Calculated properties

a-InGaO (In:Ga = 1:5), In atom (neighbours O at 2.07, 2.12, 2.13, 2.14, 2.26 and 2.64 Å; nearest metal Ga at 3.03 Å; 2.43 Å from the defect) at interstitial H (charge +1; as a hydroxyl; nearest metals In at 2.4 Å, Ga at 2.5 Å, In at 2.6 Å, Ga at 3.0 Å and Ga at 3.4 Å); DFT-r2SCAN (remark: such values missed their lab check, which had only other elements; a learned potential made the glass); ¹¹⁵In quadrupole coupling C_Q (eQV_zz/h): 357 MHz; quadrupolar asymmetry: 0.24
low-density a-InGaZnO4 (ρ = 4.75 g/cm³), In atom (bonded to 5 O at 1.97 to 2.47 Å), quenched sample no. 1, free of defects; r2SCAN with semicore states (remark: such values missed their lab check, which had only other elements; a learned potential made the glass); ¹¹⁵In quadrupole coupling C_Q (eQV_zz/h): -400 MHz
amorphous In-Ga-Zn oxide (In:Ga:Zn = 5:1:6), In atom (bonded to 4 O; 3.88 Å from the defect) at an O vacancy holding one H (charge +1; as H on metal; the missing O was bonded to 1 In, 1 Ga and 1 Zn; nearest metals Ga at 1.8 Å, Zn at 2.0 Å, In at 2.5 Å, Zn at 3.3 Å and In at 3.8 Å); DFT-r2SCAN (remark: such values missed their lab check, which had only other elements; a learned potential made the glass); ¹¹⁵In quadrupole coupling C_Q (eQV_zz/h): 276 MHz; quadrupolar asymmetry: 0.74
amorphous mixed oxide of indium, gallium and zinc in the atomic proportions 4:2:3, In atom (bonded to 6 O; 3.97 Å from the defect) at an O vacancy holding two H (charge 0; as two H on metals; the missing O was bonded to 3 In and 1 Zn; nearest metals Zn at 2.1 Å, In at 2.2 Å, In at 2.3 Å, In at 2.5 Å and Zn at 3.1 Å); DFT-r2SCAN (remark: such values missed their lab check, which had only other elements; a learned potential made the glass); ¹¹⁵In quadrupole coupling C_Q (eQV_zz/h): -115 MHz; quadrupolar asymmetry: 0.82
a-InGaO (In:Ga = 1:1), In atom (bonded to 5 O at 2.03 to 2.31 Å), quenched sample no. 4, free of defects; DFT-r2SCAN (remark: such values missed their lab check, which had only other elements; a learned potential made the glass); ¹¹⁵In quadrupole coupling C_Q (eQV_zz/h): -365 MHz; quadrupolar asymmetry: 0.46
amorphous mixed oxide of indium, gallium and zinc in the atomic proportions 3:1:1, In atom (bonded to 5 O; 3.84 Å from the defect) at an O vacancy (charge +2; the missing O was bonded to 2 In, 1 Ga and 1 Zn; nearest metals Zn at 2.1 Å, In at 2.5 Å, In at 2.5 Å, Ga at 2.7 Å and In at 3.5 Å); DFT-r2SCAN (remark: such values missed their lab check, which had only other elements; a learned potential made the glass; includes a lasting rearrangement of the glass); ¹¹⁵In quadrupole coupling C_Q (eQV_zz/h): 140 MHz; quadrupolar asymmetry: 0.11
a-InZnO (In:Zn = 1:3), In atom (bonded to 5 O; 2.78 Å from the defect) at interstitial H (charge +1; as a hydroxyl; nearest metals Zn at 2.2 Å, Zn at 2.3 Å, In at 2.7 Å, In at 2.8 Å and Zn at 2.9 Å); LAK on r2SCAN geometries (remark: such values missed their lab check, which had only other elements; a learned potential made the glass); ¹¹⁵In quadrupole coupling C_Q (eQV_zz/h): -218 MHz
amorphous mixed oxide of indium, gallium and zinc in the atomic proportions 1:3:2, In atom (bonded to 5 O; to 6 O without the defect; 2.47 Å from the defect) at an O vacancy (charge 0; the missing O was bonded to 1 In, 1 Ga and 1 Zn; nearest metals Zn at 1.5 Å, Ga at 1.6 Å, In at 2.5 Å, Ga at 3.1 Å and Ga at 3.1 Å); DFT-r2SCAN (remark: such values missed their lab check, which had only other elements; a learned potential made the glass); ¹¹⁵In quadrupole coupling C_Q (eQV_zz/h): -180 MHz; quadrupolar asymmetry: 0.21
amorphous mixed oxide of indium, gallium and zinc in the atomic proportions 10:1:1, In atom (bonded to 6 O at 2.15 to 2.25 Å), quenched sample no. 1, free of defects; DFT-r2SCAN (remark: such values missed their lab check, which had only other elements; a learned potential made the glass); ¹¹⁵In quadrupole coupling C_Q (eQV_zz/h): 143 MHz; quadrupolar asymmetry: 0.78
a-InZnO (In:Zn = 1:2), In atom (with a share of the trapped electrons; neighbours O at 2.16, 2.16, 2.16 and 2.25 Å; nearest metal Zn at 2.87 Å; 1.77 Å from the defect) at an O vacancy (charge 0; the missing O was bonded to 2 In and 2 Zn; nearest metals Zn at 1.7 Å, In at 1.8 Å, In at 2.1 Å, Zn at 2.9 Å and Zn at 3.5 Å); HSE06 on r2SCAN geometries (remark: such values missed their lab check, which had only other elements; a learned potential made the glass; it may ionize in a larger cell); ¹¹⁵In quadrupole coupling C_Q (eQV_zz/h): 167 MHz; quadrupolar asymmetry: 0.26
a-InGaO (In:Ga = 3:1), In atom (bonded to 5 O; 3.58 Å from the defect) at an O vacancy (charge +2; the missing O was bonded to 1 In and 2 Ga; nearest metals Ga at 2.1 Å, In at 2.3 Å, Ga at 2.8 Å, In at 3.4 Å and Ga at 3.4 Å); LAK on r2SCAN geometries (remark: such values missed their lab check, which had only other elements; a learned potential made the glass; includes a lasting rearrangement of the glass); ¹¹⁵In quadrupole coupling C_Q (eQV_zz/h): -322 MHz
a-InZnO (In:Zn = 2:1), In atom (bonded to 5 O; 3.12 Å from the defect) at interstitial H (charge -1; as a hydroxyl; nearest metals Zn at 2.6 Å, In at 2.7 Å, In at 2.8 Å, Zn at 2.9 Å and In at 3.1 Å); LAK on r2SCAN geometries (remark: such values missed their lab check, which had only other elements; a learned potential made the glass; it may ionize in a larger cell; metals trap two of the electrons, and in HSE06 such forms are almost never as stable as charge +1); ¹¹⁵In quadrupole coupling C_Q (eQV_zz/h): 204 MHz